{"formula": "monoclinic HfO2", "sg": "P21/c", "case": "Si on Hf's site next to a vacancy of O, charge -1, spin 1/2, on the O site with 3 Hf at a mean 2.08 Å, about C1 symmetry, nucleus: O with 1 Si at 1.74 Å and 2 Hf at 2.09 to 2.13 Å, 1.74 Å from the atom with the most spin", "xc": "DD-PBE0 on HSE06 geometries", "remark": "the sign means little, as η is near 1", "¹⁷O nuclear quadrupole coupling e²Qq/h [MHz]": -2.60}